With DFT (r2SCAN), we obtain for an O atom (bonded to 2 Ga and 1 Zn; 3.13 Å from the defect) at an O vacancy (charge +2; the missing O was bonded to 2 In and 1 Ga; nearest metals Ga at 1.7 Å, In at 2.5 Å, In at 2.7 Å, Zn at 3.1 Å and In at 3.4 Å) in amorphous InGaZnO4 of low density (4.75 g/cm³) (remark: not checked against measurements; a learned potential made the glass; without the cell's charged background, about 0.2 eV higher per unit of positive charge; with the core hole its sign may differ) an initial-state O 1s core-level shift (CLS) from the mean O binding energy in the defect-free film of 0.41 eV and an initial-state O 1s core-level binding energy shift relative to the same atom in the defect-free structure of 0.27 eV.